Nb<sub>3</sub>Ru<sub>4</sub>In in R-3m was studied in GGA-PBEsol (remark: without LO-TO splitting), where its highest-frequency Γ mode without LO–TO splitting equals 214 cm-1.
Within PET-OMat-S (machine-learned potential), Mg<sub>4</sub>In<sub>3</sub>Cd in P4/mmm (remark: doubtful: it relaxed to a cell whose proportions differ from the given one's by over 8%; without LO-TO splitting) is found to have a highest-frequency Γ mode without LO–TO splitting of 185 cm-1.
RhCoZnAl in F-43m was studied in MACE-MPA-0 (machine-learned potential) (remark: without LO-TO splitting), where its highest-frequency Γ mode without LO–TO splitting equals 295 cm-1.
Within SevenNet-0 (machine-learned potential), Ag<sub>2</sub>TiN<sub>2</sub> in P-3m1 (remark: without LO-TO splitting) is found to have a highest-frequency Γ mode without LO–TO splitting of 690 cm-1.
Within GGA-PBEsol, Ni<sub>11</sub>Si<sub>5</sub> in Pm-3m (remark: without LO-TO splitting) is found to have a highest-frequency Γ mode without LO–TO splitting of 394 cm-1.
Within GGA-PBEsol, MgScZr in I4mm (remark: without LO-TO splitting) is found to have a highest-frequency Γ mode without LO–TO splitting of 236 cm-1.
RhCo2Ni2Al5 in P4/mmm was studied in MACE-MPA-0 (machine-learned potential) (remark: without LO-TO splitting), where its highest-frequency Γ mode without LO–TO splitting equals 359 cm-1.
Sr<sub>2</sub>Ag<sub>2</sub>TiSe<sub>5</sub> in C2/m was studied in SevenNet-l3i5 (machine-learned potential) (remark: without LO-TO splitting), where its highest-frequency Γ mode without LO–TO splitting equals 199 cm-1.
C<sub>6</sub>H<sub>12</sub>N<sub>2</sub>S<sub>4</sub> in P-1 (at 4 gigapascals) was studied in MACE-MPA-0+D3(BJ) (machine-learned potential) (remark: without LO-TO splitting), where its highest-frequency Γ mode without LO–TO splitting equals 3167 cm-1.
CoWAs<sub>2</sub> in P6<sub>3</sub>/mmc was studied in HSE (remark: without LO-TO splitting), where its highest-frequency Γ mode without LO–TO splitting equals 288 cm-1.
Cu<sub>2</sub>ZnZrSe<sub>3</sub>Te in Cm was studied in SevenNet-l3i5 (machine-learned potential) (remark: without LO-TO splitting), where its highest-frequency Γ mode without LO–TO splitting equals 235 cm-1.
Ti5WCo4 in P4/mmm was studied in PET-OMat-S (machine-learned potential) (remark: without LO-TO splitting), where its highest-frequency Γ mode without LO–TO splitting equals 314 cm-1.